Calculations on CdRb2GeS4 in I-4 with HSE06 (remark: without LO-TO splitting) yield a highest optical phonon frequency at Γ of 387 cm^-1.